formula & symmetry & system & theory & E$_{vac}$ − E$_{CBM}$ [eV] \\
\hline
SnPbSTe(0 1 0) slab & Cm, no. 8 & 6.4 Å slab & r²SCAN & 3.92 \\